First-principles data

transition state in the aqueous oxidation of the Si-Si bond of SiH-Si under the dimer of a nine-atom cage cut from Si(100) and capped with H (a cluster model of silicon) by peracetic acid, 3 further explicit waters, etchant at 1 mol/L, one-step oxidation; at this point: 2 Si-O bonds form, Si-Si breaks, O-O breaks and 4 H transfers by ωB97M-V/SMD//B3LYP-D4 => Si-Si Wiberg bond order (bond to the leaving group) 0.77, intrinsic atomic orbital charge on the central Si 0.41 e, intrinsic atomic orbital charge on the leaving Si 0.19 e, Si-O Wiberg bond order (forming bond) 0.42
the first transition state in the aqueous cleavage of the Si-Si bond of SiH(GeH3)(SiH3)-SiH3 (a cluster model of SiGe) by HF2⁻, 3 further explicit waters, etchant at 1 mol/L, associative path; at this point: Si-F forms by ωB97M-V/SMD//B3LYP-D4 => Si-Si Wiberg bond order (bond to the leaving group) 0.98, intrinsic atomic orbital charge on the central Si 0.30 e, intrinsic atomic orbital charge on the leaving Si 0.37 e, Si-F Wiberg bond order (forming bond) 0.20
first transition state in the aqueous cleavage of the Si-Si bond of Si(OH)3-SiH3 (a cluster model of silicon) by HF, 6 further explicit waters, etchant at 1 mol/L, associative path; at this point: Si-F forms by ωB97M-V/SMD//B3LYP-D4 => Si-Si Wiberg bond order (bond to the leaving group) 0.90, intrinsic atomic orbital charge on the central Si 1.52 e, intrinsic atomic orbital charge on the leaving Si 0.31 e, Si-F Wiberg bond order (forming bond) 0.23
the first transition state in the aqueous oxidation of the Si-Si bond of Si(SiH3)(CH3)(OH)-SiH3 (a cluster model of silicon with carbon) by HO2⁻, 3 further explicit waters, etchant at 1 mol/L, multistep oxidation; at this point: Si-O forms by ωB97M-V/SMD//B3LYP-D4 => Si-Si Wiberg bond order (bond to the leaving group) 0.94, intrinsic atomic orbital charge on the central Si 0.90 e, intrinsic atomic orbital charge on the leaving Si 0.34 e, Si-O Wiberg bond order (forming bond) 0.17
transition state in the aqueous cleavage of the Si-Si bond of Si(SiH3)2(OH)-SiH3 (a cluster model of silicon) by H3PO4, 3 further explicit waters, etchant at 1 mol/L, direct path with no adduct; at this point: Si-O forms, Si-Si breaks and H transfer by ωB97M-V/SMD//B3LYP-D4 => Si-Si Wiberg bond order (bond to the leaving group) 0.07, intrinsic atomic orbital charge on the central Si 1.00 e, intrinsic atomic orbital charge on the leaving Si -0.26 e, Si-O Wiberg bond order (forming bond) 0.65